Simulation summary

Compound; Symmetry; Case; Functional; Remark; Result
Hf; P63/mmc; F trapped at a vacancy, F next to 3 Hf, including the vacancy's formation, F taken from HF with release of H2; r2SCAN+rVV10 on rescaled r2SCAN geometries; not checked against measurements; "solution energy E_sol excluding zero-point energy 0.74 eV; energy of dissolution (r2SCAN ZPVE included) 0.68 eV"
the aqueous cleavage of the Si-C bond of SiF3-C≡CH (a cluster model of a low-k film, as made or after a plasma) by water; -; 3 further explicit waters, in pure water, associative path; PBE0-D3(BJ)/SMD//B3LYP-D4; this method missed its lab check; "Gibbs free energy barrier at 25 °C (largest rise from the reactants or any preceding minimum) 73.3 kJ mol⁻¹; per-bond log10 TST rate (rate in s⁻¹) in water alone at T = 25 °C 0.0"
amorphous SiO2 with 4.1 OH per nm²; -; "band of the antisymmetric C-H stretch of CH3 bonded to N (the higher in wavenumber of 2 such; one mode per cell) at the reacting site after the step (O)2Hf(NEtMe)2* + H2O → (O)2Hf(NEtMe)(OH)* + HNEtMe (earlier: Hf(NEtMe)4 binds at O-H and loses NEtMe as HNEtMe, then the grafted group loses NEtMe as HNEtMe to another O-H), 1.5 nm² cell"; rev-vdW-DF2; "not checked against measurements; one small patch, and a learned potential made the glass; the product may have lower forms"; IR band intensity per simulation cell (electric field along the surface normal) 0.1 km/mol
Cu (copper); Fm-3m, no. 225; ordered alloy formed by replacing 1 out of every 16 Cu atoms with Y, neutral Cu15Y cell of space group Im-3m, uniaxial tension along [110], other stress components relaxed; RPBE; "not checked against measurements; earlier instabilities weren't tested"; "theoretical tensile strength, taken at the first true-stress peak 2.45 GPa; engineering tensile strain at peak stress 6.1 %; change in ideal tensile strength relative to the pure host -44.8 %"
Ni(PF3)2 adsorbed on Al-terminated NiAl(100); -; -; rev-vdW-DF2; -; "adsorbate net charge from Bader charge analysis -1.71 e; ΔΦ upon adsorption (1 adsorbate per 1.0 nm²) 0.58 eV; highest-frequency harmonic mode of the adsorbate 836 cm⁻¹"
Ni(111) surface with an adatom; -; reaction Ni* + Htfac(g) → Ni(tfac)(g) + 0.5 H2(g) (tfac = trifluoroacetylacetonate) at the added Ni atom (originally bonded to 3 Ni), in-plane supercell area: 1.30 nm2; rev-vdW-DF2//r2SCAN+rVV10; not checked against measurements; net reaction energy per atom removed 1.34 eV
amorphous multicomponent oxide with In, Ga and Zn cations in a mole ratio of 3:1:1; -; "O atom (bonded to 3 In and 1 Ga; 3.70 Å from the defect) at an O vacancy (charge +2; the missing O was bonded to 2 In and 2 Zn; nearest metals Zn at 2.1 Å, In at 2.2 Å, In at 2.4 Å, Zn at 3.1 Å and In at 3.8 Å)"; LAK on r2SCAN geometries; "such values missed their lab check; a learned potential made the glass"; C_Q(¹⁷O) 3.39 MHz
Ru occupying Cu sites at the (211) twin boundary of θ-CuAl2; -; solute swapped for a Cu atom 3.1 Å from the plane of the boundary, one per 0.74 nm² of boundary area; r²SCAN; not checked against measurements; impurity segregation energy with respect to a substitutional lattice site in bulk CuAl2 (negative if bound) -0.36 eV
amorphous GeO2; -; one H2O molecule, at one cell's bottleneck, centred 2.43 Å from the nearest atom of the undisturbed glass, closest contact H to O 1.84 Å; transition-state theory on r2SCAN+rVV10; "not checked against measurements; a learned potential made the glass; the gas only turns or shifts at the saddle; a lower path may be missing; uncertain by an order of magnitude or more; a real film may be far more permeable"; "decimal logarithm of the permeability P (mol m⁻¹ s⁻¹ Pa⁻¹) of that simulation cell in the dilute-gas limit at 200 °C -15.3; decimal logarithm of the permeability P (mol m⁻¹ s⁻¹ Pa⁻¹) of that simulation cell in the dilute-gas limit at 400 °C -15.0"
GaN; P63mc; recoiling N atom, wurtzite structure, bonded to 4 Ga, 192-atom cell at 0 K, kicked along [-0.37 1 -0.63 0.32], 20° from pointing at a bonded neighbour, on a line that passes 0.7 Å from the Ga atom 1.8 Å ahead; r2SCAN molecular dynamics; -; peak kinetic energy of the most energetic secondary recoil for a primary recoil of 29.7 eV 7.5 eV
Al2O3 on As-terminated GaAs(001); -; "As atom (bonded to 2 Ga at 2.40 to 2.42 Å and 1 Al at 2.68 Å; 0.0 Å from the defect's centre; 0.7 Å into the GaAs from the interface) at an As dangling bond (backed by two Ga and one Al) (charge -1; 0.7 Å into the GaAs from the interface) in a stack"; HSE06; one small model of the interface; q_As (IAO, ground state) -0.37 e
amorphous multicomponent oxide with In, Ga and Zn cations in a mole ratio of 2:1:3; -; "O atom (bonded to 2 In and 2 Zn; 3.69 Å from the defect) at interstitial H (charge +1; as a hydroxyl; nearest metals Zn at 2.4 Å, Ga at 2.4 Å, In at 2.4 Å, Zn at 2.6 Å and In at 2.7 Å)"; r²SCAN; "not checked against measurements; a learned potential made the glass; includes a lasting rearrangement of the glass; without the cell's charged background, about 0.2 eV higher per unit of positive charge; with the core hole its sign may differ"; "initial-state contribution to the O 1s binding energy shift from the average over O atoms in the defect-free film -0.39 eV; O 1s binding energy shift in the initial-state approximation, relative to the same atom without the defect -0.14 eV"